Compound  Space group  System  experiment  Theory  Remark  Largest single-site spin moment (m_max) [Bohr magnetons]
Fe3Al7Ge3  P6_3/mmc  -  -  PBE  -  0.000
rhombohedral BiFeO3  -  +2% [0001] uniaxial strain  unstrained BiFeO3 (R3c): ordered moment = 3.75 μB (for Fe)  LDA+U  not the ground state  4.118
GdGa2AlO6  Cm  -  -  PBEsol  -  6.769
Ni5BiO8  R-3m  -  -  PBE+U  -  1.800
Sr3InNiO6  R-3c  -  -  PBE+U  -  1.480
CdMnTe2  Cm  (001) in-plane biaxial strain of -1.5%  -  mBJ  -  4.301
BaSrRuPbO6  I-4  -  -  HSEsol  -  1.588
Sc2Mn2O7  Fd-3m  -  -  r2SCAN  -  2.940
tetragonal rutile VO2  -  -  -  HSE06  -  0.828
Ca2Cu2VO5  Cmmm  -  -  PBE+U  -  1.580
Ce2YScO6  P3m1  P = 6 GPa  -  LAK  -  0.984
CaMgMn2Bi4  Pmm2  -  -  LDA  -  3.274
CsNaMnF6  F-43m  -  -  r2SCAN  -  2.777
PbRuS4  Cmmm  -  -  PBE  doubtful  0.361
Ni4PbMn3O12  Im-3  -  -  r2SCAN  -  3.740
BaNi2Ga9  P6/mmm  -  -  PBE  -  0.000